Calculated properties

At the HSE06+SOC level, mobile electrons in cubic ruthenium diselenide shows a thermoelectric power (TEP) at 600 K with doping of 1e+18 per cubic centimetre of -446 uV/K, a thermoelectric power (TEP) at 600 K with doping of 1e+19 per cubic centimetre of -252 uV/K and a thermoelectric power (TEP) at 600 K with doping of 1e+20 per cubic centimetre of -93 uV/K.
According to r2SCAN+SOC, mobile electrons in CuSrSF [P4/nmm, #129] has a thermoelectric power (TEP) at 600 K with doping of 1e+18 per cubic centimetre of -455 uV/K, a thermoelectric power (TEP) at 600 K with doping of 1e+19 per cubic centimetre of -261 uV/K and a thermoelectric power (TEP) at 600 K with doping of 1e+20 per cubic centimetre of -100 uV/K.
At the r2SCAN+SOC level, electrons in Na2BaSi2O6 [P21] shows a thermoelectric power (TEP) at 600 K with doping of 1e+18 per cubic centimetre of -484 uV/K, a thermoelectric power (TEP) at 600 K with doping of 1e+19 per cubic centimetre of -289 uV/K and a thermoelectric power (TEP) at 600 K with doping of 1e+20 per cubic centimetre of -117 uV/K.
According to r2SCAN+SOC, mobile electrons in Pd2Ni2Ti2ZrAs4 [Pm, #6] (remark: The undoped crystal's own electrons and holes change the coefficient by 10 μV/K or more up to 10²¹ per cm³ at 300 K, up to 10²¹ at 600 K and up to 10²¹ at 900 K, and the second set's often at heavier doping and lower temperature too. Those values, of which some even have their sign reversed, hang on the overlap, and on giving electrons and holes the same relaxation time. r2SCAN can close a real gap. HSE06 gives these bands no gap) has a thermoelectric power (TEP) at 600 K with doping of 1e+18 per cubic centimetre of 1 uV/K, a thermoelectric power (TEP) at 600 K with doping of 1e+19 per cubic centimetre of 0 uV/K, a thermoelectric power (TEP) at 600 K with doping of 1e+20 per cubic centimetre of -7 uV/K and a thermoelectric power (TEP) at 600 K with doping of 1e+21 per cubic centimetre of -56 uV/K.
According to HSE06+SOC, holes in zinc aluminate spinel [Fd-3m, #227] has a thermoelectric power (TEP) at 600 K with doping of 1e+18 per cubic centimetre of 805 uV/K, a thermoelectric power (TEP) at 600 K with doping of 1e+19 per cubic centimetre of 607 uV/K, a thermoelectric power (TEP) at 600 K with doping of 1e+20 per cubic centimetre of 409 uV/K and a thermoelectric power (TEP) at 600 K with doping of 1e+21 per cubic centimetre of 214 uV/K.
According to r2SCAN+SOC, holes in magnesium chromate [Cmcm, #63] has a thermoelectric power (TEP) at 600 K with doping of 1e+18 per cubic centimetre of 745 uV/K, a thermoelectric power (TEP) at 600 K with doping of 1e+19 per cubic centimetre of 547 uV/K, a thermoelectric power (TEP) at 600 K with doping of 1e+20 per cubic centimetre of 351 uV/K and a thermoelectric power (TEP) at 600 K with doping of 1e+21 per cubic centimetre of 175 uV/K.
At the HSE06+SOC level, mobile electrons in Mg3NF3 [Pm-3m, #221] shows a thermoelectric power (TEP) at 600 K with doping of 1e+18 per cubic centimetre of -467 uV/K, a thermoelectric power (TEP) at 600 K with doping of 1e+19 per cubic centimetre of -272 uV/K and a thermoelectric power (TEP) at 600 K with doping of 1e+20 per cubic centimetre of -106 uV/K.
According to r2SCAN+SOC, holes in CuLaBaO3 [Cmcm, #63] has a thermoelectric power (TEP) at 600 K with doping of 1e+18 per cubic centimetre of 815 uV/K, a thermoelectric power (TEP) at 600 K with doping of 1e+19 per cubic centimetre of 616 uV/K, a thermoelectric power (TEP) at 600 K with doping of 1e+20 per cubic centimetre of 418 uV/K and a thermoelectric power (TEP) at 600 K with doping of 1e+21 per cubic centimetre of 220 uV/K.
According to r2SCAN+SOC, electrons in AuGaSe2 [P42/m] has a thermoelectric power (TEP) at 600 K with doping of 1e+18 per cubic centimetre of -569 uV/K, a thermoelectric power (TEP) at 600 K with doping of 1e+19 per cubic centimetre of -374 uV/K, a thermoelectric power (TEP) at 600 K with doping of 1e+20 per cubic centimetre of -196 uV/K and a thermoelectric power (TEP) at 600 K with doping of 1e+21 per cubic centimetre of -79 uV/K.
At the HSE06+SOC level, mobile electrons in cadmium germanium nitride [I-42d, #122] shows a thermoelectric power (TEP) at 600 K with doping of 1e+18 per cubic centimetre of -362 uV/K, a thermoelectric power (TEP) at 600 K with doping of 1e+19 per cubic centimetre of -177 uV/K and a thermoelectric power (TEP) at 600 K with doping of 1e+20 per cubic centimetre of -55 uV/K.
At the HSE06+SOC level, mobile electrons in AuAgO2 [P21/c, #14] shows a thermoelectric power (TEP) at 600 K with doping of 1e+18 per cubic centimetre of -640 uV/K, a thermoelectric power (TEP) at 600 K with doping of 1e+19 per cubic centimetre of -442 uV/K, a thermoelectric power (TEP) at 600 K with doping of 1e+20 per cubic centimetre of -248 uV/K and a thermoelectric power (TEP) at 600 K with doping of 1e+21 per cubic centimetre of -82 uV/K.
At the HSE06+SOC level, mobile electrons in calcium digermanide [P63mc, #186] shows a thermoelectric power (TEP) at 600 K with doping of 1e+18 per cubic centimetre of -57 uV/K, a thermoelectric power (TEP) at 600 K with doping of 1e+19 per cubic centimetre of -57 uV/K, a thermoelectric power (TEP) at 600 K with doping of 1e+20 per cubic centimetre of -62 uV/K and a thermoelectric power (TEP) at 600 K with doping of 1e+21 per cubic centimetre of -60 uV/K.
According to HSE06+SOC, mobile electrons in indium disilicate [Fd-3m, #227] has a thermoelectric power (TEP) at 600 K with doping of 1e+18 per cubic centimetre of -435 uV/K, a thermoelectric power (TEP) at 600 K with doping of 1e+19 per cubic centimetre of -242 uV/K and a thermoelectric power (TEP) at 600 K with doping of 1e+20 per cubic centimetre of -86 uV/K.
According to HSE06+SOC, holes in PtK2As2 [Cmcm, #63] has a thermoelectric power (TEP) at 600 K with doping of 1e+18 per cubic centimetre of 658 uV/K, a thermoelectric power (TEP) at 600 K with doping of 1e+19 per cubic centimetre of 470 uV/K, a thermoelectric power (TEP) at 600 K with doping of 1e+20 per cubic centimetre of 270 uV/K and a thermoelectric power (TEP) at 600 K with doping of 1e+21 per cubic centimetre of 57 uV/K.
According to r2SCAN+SOC, mobile electrons in Au5Cs7O2 [Immm, #71] (remark: The undoped crystal's own electrons and holes change the coefficient by 10 μV/K or more up to 10¹⁸ per cm³ at 900 K, and the second set's often at heavier doping and lower temperature too. Those values hang on the gap, and on giving electrons and holes the same relaxation time. r2SCAN usually makes a gap too narrow. HSE06 gives these bands a gap of 1.71 eV) has a thermoelectric power (TEP) at 600 K with doping of 1e+18 per cubic centimetre of -564 uV/K, a thermoelectric power (TEP) at 600 K with doping of 1e+19 per cubic centimetre of -368 uV/K, a thermoelectric power (TEP) at 600 K with doping of 1e+20 per cubic centimetre of -187 uV/K and a thermoelectric power (TEP) at 600 K with doping of 1e+21 per cubic centimetre of -53 uV/K.
According to r2SCAN+SOC, mobile electrons in Na3As-type sodium antimonide has a thermoelectric power (TEP) at 600 K with doping of 1e+18 per cubic centimetre of -321 uV/K, a thermoelectric power (TEP) at 600 K with doping of 1e+19 per cubic centimetre of -146 uV/K and a thermoelectric power (TEP) at 600 K with doping of 1e+20 per cubic centimetre of -50 uV/K.
According to r2SCAN+SOC, holes in Ca3SrO4 [Pm-3m, #221] has a thermoelectric power (TEP) at 600 K with doping of 1e+18 per cubic centimetre of 794 uV/K, a thermoelectric power (TEP) at 600 K with doping of 1e+19 per cubic centimetre of 596 uV/K, a thermoelectric power (TEP) at 600 K with doping of 1e+20 per cubic centimetre of 400 uV/K and a thermoelectric power (TEP) at 600 K with doping of 1e+21 per cubic centimetre of 217 uV/K.
According to r2SCAN+SOC, holes in InSbS3 [Pnma, #62] has a thermoelectric power (TEP) at 600 K with doping of 1e+18 per cubic centimetre of 760 uV/K, a thermoelectric power (TEP) at 600 K with doping of 1e+19 per cubic centimetre of 562 uV/K, a thermoelectric power (TEP) at 600 K with doping of 1e+20 per cubic centimetre of 364 uV/K and a thermoelectric power (TEP) at 600 K with doping of 1e+21 per cubic centimetre of 169 uV/K.
According to r2SCAN+SOC, holes in ThCu2Si2 [I4/mmm] (remark: The undoped crystal's own electrons and holes change the coefficient by 10 μV/K or more up to 10²¹ per cm³ at 300 K, up to 10²¹ at 600 K and up to 10²¹ at 900 K, and the second set's often at heavier doping and lower temperature too. Those values, of which some even have their sign reversed, hang on the overlap, and on giving electrons and holes the same relaxation time. r2SCAN can close a real gap) has a thermoelectric power (TEP) at 600 K with doping of 1e+18 per cubic centimetre of 2 uV/K, a thermoelectric power (TEP) at 600 K with doping of 1e+19 per cubic centimetre of 2 uV/K, a thermoelectric power (TEP) at 600 K with doping of 1e+20 per cubic centimetre of 2 uV/K and a thermoelectric power (TEP) at 600 K with doping of 1e+21 per cubic centimetre of 5 uV/K.
At the r2SCAN+SOC level, mobile electrons in BiSiTe3 [R-3, #148] (remark: The undoped crystal's own electrons and holes change the coefficient by 10 μV/K or more up to 10¹⁸ per cm³ at 600 K and up to 10¹⁹ at 900 K, and the second set's often at heavier doping and lower temperature too. Those values hang on the gap, and on giving electrons and holes the same relaxation time. r2SCAN usually makes a gap too narrow. HSE06 gives these bands a gap of 0.39 eV) shows a thermoelectric power (TEP) at 600 K with doping of 1e+18 per cubic centimetre of -274 uV/K, a thermoelectric power (TEP) at 600 K with doping of 1e+19 per cubic centimetre of -238 uV/K, a thermoelectric power (TEP) at 600 K with doping of 1e+20 per cubic centimetre of -126 uV/K and a thermoelectric power (TEP) at 600 K with doping of 1e+21 per cubic centimetre of -44 uV/K.
According to HSE06+SOC, holes in W2GaLiO8 [P2/c, #13] has a thermoelectric power (TEP) at 600 K with doping of 1e+18 per cubic centimetre of 831 uV/K, a thermoelectric power (TEP) at 600 K with doping of 1e+19 per cubic centimetre of 633 uV/K, a thermoelectric power (TEP) at 600 K with doping of 1e+20 per cubic centimetre of 435 uV/K and a thermoelectric power (TEP) at 600 K with doping of 1e+21 per cubic centimetre of 238 uV/K.
According to r2SCAN+SOC, holes in YSi3N5 [P212121, #19] (remark: The holes are so heavy that they may hop rather than move in bands, which the calculation assumes) has a thermoelectric power (TEP) at 600 K with doping of 1e+18 per cubic centimetre of 782 uV/K, a thermoelectric power (TEP) at 600 K with doping of 1e+19 per cubic centimetre of 584 uV/K, a thermoelectric power (TEP) at 600 K with doping of 1e+20 per cubic centimetre of 386 uV/K and a thermoelectric power (TEP) at 600 K with doping of 1e+21 per cubic centimetre of 187 uV/K.
At the r2SCAN+SOC level, mobile electrons in AgTlI2 [I4/mcm, #140] shows a thermoelectric power (TEP) at 600 K with doping of 1e+18 per cubic centimetre of -508 uV/K, a thermoelectric power (TEP) at 600 K with doping of 1e+19 per cubic centimetre of -312 uV/K and a thermoelectric power (TEP) at 600 K with doping of 1e+20 per cubic centimetre of -136 uV/K.
At the HSE06+SOC level, holes in ScCuBaTeSe2 [Cmcm, #63] shows a thermoelectric power (TEP) at 600 K with doping of 1e+18 per cubic centimetre of 502 uV/K, a thermoelectric power (TEP) at 600 K with doping of 1e+19 per cubic centimetre of 307 uV/K, a thermoelectric power (TEP) at 600 K with doping of 1e+20 per cubic centimetre of 138 uV/K and a thermoelectric power (TEP) at 600 K with doping of 1e+21 per cubic centimetre of 46 uV/K.